Calculated properties

## substitutional zinc (Zn_Hf) near the interface in an amorphous HfO2-on-In3GaZn2O8 stack, both layers amorphous, 0.9 Å from interface 2 in a-HfO2, coordinated by 8 O
r2SCAN results
remark: one site in one model; a metastable level in HSE06; the glass itself may hold the carrier; includes a wider rearrangement of the stack; involves a charge at which the stack's own anions bond to each other; the same calculation in HSE06 missed its lab check
+1/0 CTL referenced to the VBM of amorphous In3GaZn2O8: 0.16 eV
0/-1 CTL referenced to the VBM of amorphous In3GaZn2O8: 0.86 eV

## O_i near the a-Al2O3/a-In3GaZn2O8 interface, 2.5 Å into the amorphous In3GaZn2O8 from interface 2, bonded to 1 Ga + 2 In + 1 Zn at charge +1, bonded to 3 In + 1 Zn at charge -2
HSE06 results
remark: one site in one model; the glass itself may hold the carrier; the defect moves or rebonds away from this site; this method missed its lab check
+1/0 CTL referenced to the VBM of amorphous In3GaZn2O8: 0.84 eV
E_c − E(+1/0), amorphous In3GaZn2O8: 1.42 eV
+1/0 CTL referenced to the VBM of amorphous Al2O3: 1.33 eV
E_c − E(+1/0), amorphous Al2O3: 4.11 eV